First-principles data

Calculations on a Sn atom (in C8H21N2Sn; bonded to 2 N and C, and to 2 O of the surface) of the adsorbed product of the step O-H* + Sn(tBu)(NMe2)3 → O-Sn(tBu)(NMe2)2* + HNMe2 on (0001) face of wurtzite-structure ZnO after hydroxylation, carrying 5.6 OH bridges per nm² (at a coverage of 0.92/nm²) with PBEsol ΔSCF on r2SCAN+rVV10 geometries (remark: its lab check passed, but had no case like this; the slab has an unscreened polarization field; the slab's own field lowers the top's lines by roughly 0.2 eV against the substrate's; its calibration, in a metal, may not carry over; the product may have lower forms) yield an E$_B$(Sn 3d5/2) (adsorbate-free surface E$_{vac}$ = 0, calibrated to one experimental line) of 489.08 eV.
Calculations on the reaction Si-O + NH3 → Si-NH2 + H-O of one molecule with one Si-O bond in non-crystalline Hf$_2$Si$_2$O$_5$N$_2$ (for one 1.6 Å bond taken as typical, between an attacked Si with 2 O and 2 N nearest neighbours and a leaving O with 1 Si and 2 Hf at 94° and 154° to the bond) with r2SCAN+rVV10 (remark: a learned potential made the glass) yield a calculated band gap at Γ of the host cell before the molecule is added of 3.23 eV, a calculated band gap E$_g$ of the simulation cell (Γ point, pre-reactive complex) of 3.46 eV and a calculated Γ-point electronic gap of the cell in the reaction's final state of 3.33 eV.
With r2SCAN-D4//ωB97X-D3(BJ), we obtain for the gas-phase ligand transfer Nb(N(CH$_3$)$_2$)5 + Si$_2$H$_6$ -> NbH(N(CH$_3$)$_2$)4 + CH$_3$N(CH$_3$)SiH$_2$SiH$_3$ (remark: not checked against measurements) an enthalpy change from reactants to products at 298 K of 29.2 kJ mol⁻¹.
With harmonic transition-state theory on RPBE//rev-vdW-DF2, we obtain for the elementary step Mo((CH$_3$)$_3$CN)2(N(CH$_3$)$_2$)2(ads) → Mo((CH$_3$)$_3$CN)(N(CH$_3$)$_2$)2(ads) + (CH$_3$)$_3$CN(ads) on CO-precovered Mo(321) (5.4 CO nm⁻²) (slab cell with a surface area of 1.67 nm²) (remark: the barrier may be far too high, as the path may not begin at the reactant's lowest pose; the layer rearranges into a higher form than its reference, and a lower one may exist; may be too fast, as any rise to the separated fragments isn't counted; the reactant is unbound in this method, so this means little) a log10 of the forward rate constant in s⁻¹ at 200 °C of 1.7, a log10 of the forward rate constant in s⁻¹ at 300 °C of 3.4 and a log10 of the forward rate constant in s⁻¹ at 400 °C of 4.5.